Calculated properties

crystal  system  theory  remark  result
Ge dangling bond (backed by three Ge) with added OH near the HfO<sub>2</sub>/Ge(001) interface  interface 2 (lower Ge(001) face in contact with HfO<sub>2</sub>), 0.6 Å into the Ge  HSE06  one site in one model; the passivant also bonds to other atoms; its depth differs with its charge  net spin polarization N↑ − N↓ in charge state 0 0.00 μB
reaction chd* → cyclo[CH2CHCHCHCHCH]* + H* on Ru(0001) precovered with 3.1 Me-amd per nm²  1.59 nm² cell, Me-amd: N,N'-dimethylacetamidinate, chd: 1,3-cyclohexadiene  rev-vdW-DF2  -  d(C–H) at the transition state for the bond being cleaved 1.38 Å; imaginary frequency of the transition state (magnitude, rigid slab) 582 cm^-1; total net Bader charge of the adsorbed species in the TS geometry -0.55 e; zero-point energy correction to the forward activation energy -0.13 eV